| crystal | symmetry | case | functional | average distance d_avg from Ir to the 12 nearest atoms [Å] | average distance d_avg from Pd to the 12 nearest atoms [Å] |
|---|---|---|---|---|---|
| Ta2Pd5Ir5 | P2/m | 1 + 1 superlattice | DFT-r2SCAN | 2.763 | 2.762 |